DFT results

| crystal | space group | theory | result | measured |
|---|---|---|---|---|
| orthorhombic TbThNi2 | Amm2 | r2SCAN | ρ_calc 10.25 g/cc; energy above the convex hull of competing phases -17 meV/atom; DOS(EF) 0.88 per eV per atom | - |
| 1T-PtS2 | P-3m1 | optB88-vdW | ρ_calc 7.56 g/cc | density 7.66 g/cm³ (298 K) |
| MgTe2 | P-3m1 | vdW-DF3-opt2 | ρ_calc 5.37 g/cc; energy above the convex hull of competing phases 268 meV/atom; DOS(EF) 0.82 per eV per atom | - |
| AlMoO4 | Cmmm | r2SCAN | ρ_calc 5.23 g/cc; energy above the convex hull of competing phases 41 meV/atom; energy of cohesion 6.00 eV/atom | - |